{"compound": "VCr2Rh5", "space_group": "I4/mmm", "method": "r²SCAN", "net moment [μB per atom]": 0.4}